Ga1 N1, Sn substitutional on Ga neighboring a H interstitial, charge +1, spin 1/2, about Cs symmetry, nucleus: Ga with 4 N at 1.93 to 1.97 Å, 3.2 Å from the atom with the most spin / hybrid DFT (HSE06) (remark: this charge is never the stable one) / e²qQ/h for ⁶⁹Ga: 7.15 MHz / EFG asymmetry parameter η: 0.88 / spin density integrated over the atom's Voronoi cell: 0.001 electrons / atomic s spin population ρs (PAW sphere): -0.001 electrons / integrated p spin density inside the atomic PAW sphere: -0.002 electrons